DFT results

TiSn2HfO8 (space group P-1) by MS2 (remark: doubtful: it includes the strain energy of another functional's geometry) -> formation enthalpy -2.51 eV per atom